Calculated properties

InNb$_4$Te$_4$Se$_4$ [R3m] by r2SCAN+rVV10 => enthalpy of formation -0.76 eV per atom
TiVMn$_2$ [P4/mmm] by r2SCAN => PDOS(E$_F$) of titanium 3d orbitals per eV per atom of Ti 0.69, PDOS(E$_F$) of vanadium 3d orbitals per eV per atom of V 0.31, PDOS(E$_F$) of manganese 3d orbitals per eV per atom of Mn 0.59
BiNiO$_3$ [P2$_1$/m] by r2SCAN+U => average Bader volume of Bi 14.8 Å³, average Bader volume of Ni 8.5 Å³, average Bader volume of O 11.5 Å³
Na$_3$Li$_3$CoF$_8$ [C2/m] by r2SCAN+U => electron density-of-states effective mass 32 m0, N$_c$ at 300 K 4.6e+21 cm^-3, CB1–CB2 separation within the CBM spin channel 1.23 eV, valence band DOS mass 31 m0, valence band effective density of states N$_v$ at 300 K 4.3e+21 cm^-3, ΔE to next VB (same spin) 0.04 eV
Ba4Zn3Si [Pmm2] by r2SCAN => nearest-neighbour Zn–Zn distance 2.47 Å, nearest-neighbour bond length d(Zn–Si) 2.48 Å, nearest-neighbour bond length d(Ba–Si) 3.38 Å, nearest-neighbour bond length d(Ba–Zn) 3.38 Å
Ni$_2$PdSe$_4$ [P-1] by r2SCAN => PDOS(E$_F$) of nickel 3d orbitals per eV per atom of Ni 0.70, PDOS(E$_F$) of palladium 4d orbitals per eV per atom of Pd 0.40, PDOS(E$_F$) of selenium 4p orbitals per eV per atom of Se 0.44
AgBi6O4(PO4)4 [P-1] by r2SCAN => K$_0$ 68 GPa
Ca2SnSbN [P4/mmm] by r2SCAN => calculated band gap with SOC 0.00 eV
Sr$_3$In$_4$Ge$_2$ [C2/m] by r2SCAN => reflectance at a wavelength of 450 nm 61 %, reflectance at a wavelength of 550 nm 57 %, reflectance at a wavelength of 633 nm 57 %, reflectance at a wavelength of 650 nm 57 %
Sc$_2$Ni$_3$Cu$_4$ [Fmmm] by r2SCAN => enthalpy of formation -0.31 eV per atom
Zr$_2$Ni$_2$In [P4/mbm] by r2SCAN => interband imaginary permittivity ε″ at 3 eV 19, interband imaginary permittivity ε″ at 5 eV 9.8
TiAu$_9$ [C2/m] by r2SCAN => average Bader volume of Ti 10.0 Å³, average Bader volume of Au 18.1 Å³
GaHf$_5$S$_8$ [C2/m] by r2SCAN => mean imaginary dielectric constant ε₂ due to interband transitions at wavelengths of 800 to 2500 nm 19
BaAuSn$_2$ [Cmcm] by r2SCAN => DOS at the Fermi level 0.30 per eV per atom
SrPd$_2$Al$_9$ [P6/mmm] by r2SCAN => interband imaginary permittivity ε″ at 0.5 eV 72, interband imaginary permittivity ε″ at 0.75 eV 35, interband imaginary permittivity ε″ at 1 eV 25, interband imaginary permittivity ε″ at 1.25 eV 26, interband imaginary permittivity ε″ at 1.5 eV 34, interband imaginary permittivity ε″ at 2 eV 42
TlCaFeCl$_5$ [C2/c] by r2SCAN+U+rVV10 => volume per atom 28.7 Å³/atom
C19H13N [P-1] by r2SCAN+rVV10 shifted to the HSE06 gap => long-wavelength index of refraction 1.95, electronic dielectric constant 3.80, refractive index n (λ = 589 nm) 2.04, birefringence Δn at long wavelengths 0.256, birefringence at 589 nm 0.301, Abbe's number 13
MgAg$_8$ [I4/mmm] by r2SCAN => PDOS(E$_F$) of silver 4d orbitals per eV per atom of Ag 0.041
Ta$_5$Mo$_4$Au [P4/mmm] by r2SCAN => bandwidth of hyperbolic dispersion 0.00 eV, mean imaginary dielectric constant ε₂ due to interband transitions at wavelengths of 800 to 2500 nm 51
Zr$_3$TiAs$_4$ [P3m1] by r2SCAN => nearest-neighbour bond length d(Ti–As) 2.55 Å, nearest-neighbour bond length d(Zr–As) 2.67 Å
ScIr4B [P6/mmm] by r2SCAN => interband imaginary permittivity ε″ at 0.5 eV 86, interband imaginary permittivity ε″ at 0.75 eV 62, interband imaginary permittivity ε″ at 1 eV 54, interband imaginary permittivity ε″ at 1.25 eV 51, interband imaginary permittivity ε″ at 1.5 eV 43, interband imaginary permittivity ε″ at 2 eV 29
BaTa8O14 [Pbam] by r2SCAN => average Bader volume of Ba 21.6 Å³, average Bader volume of Ta 11.2 Å³, average Bader volume of O 12.5 Å³
CaNiMnO(PO4)2 [Pnma] by r2SCAN+U => calculated E$_g$ (direct) 0.98 eV
DyZrSb [I4/mmm] by r2SCAN+rVV10 => K$_0$ 84 GPa